cubic double perovskite NbScPb2O6; DFT (PBEsol); formation enthalpy: -2.36 eV/atom
C13H9NSe [P2_12_12_1], at p = 4 GPa; HSE06+D3(BJ) (remark: doubtful: the cell isn't fully relaxed); calculated bandgap: 2.94 eV
Ni5Ba6O15 [R32], at p = 3 GPa; DFT (PBEsol); calculated bandgap: 0.00 eV
Ni2Pd4Cu3In3 [P3m1]; SevenNet-l3i5 (machine-learned potential) (remark: without LO-TO splitting); top zone-centre optical mode: 207 cm^-1